DFT results

Task: estimate the r2SCAN result for NiCoTe4 (P2/m).
Answer: E_f -0.15 eV/atom

Q: What does r2SCAN give for CsLaV2O7 (P63/mmc)?
A: The E_f is -2.89 eV/atom.